[DFT-PBEsol] Au2TiAl [Fm-3m]: pressure derivative of the highest zone-centre vibrational frequency = 3.73 cm⁻¹ per GPa, Grüneisen parameter γ of the highest Γ-point mode = 2.61, pressure-induced shift rate of the highest-frequency Raman peak = 1.51 cm⁻¹ per GPa, min. mode Gruneisen parameter at Γ (wavenumbers over 50 cm⁻¹) = 2.61, hydrostatic bulk modulus = 157 GPa, highest Γ-point phonon frequency without LO–TO splitting = 224 cm⁻¹